Compound	System	Functional	Remark	Result
C-type yttrium sesquioxide	N(i)	DD-RSH-CAM	a lower state may be missing; the guest may have taken a host atom's site; a further charge may be stable; this method missed its lab check	lower limit of the stable charge states -3 e
aqueous half-reaction [CuF3(H2O)]⁻ + e⁻ ⇌ [CuF3]²⁻ + H2O	-	PBE0-D3(BJ)/SMD//B3LYP-D4 with no outer waters and a literature proton hydration energy	the same calculation in ωB97M-V/SMD missed its lab check; the method's mean absolute error on like measurements is 0.38 V	standard electrode potential relative to the standard hydrogen electrode (SHE) -0.64 V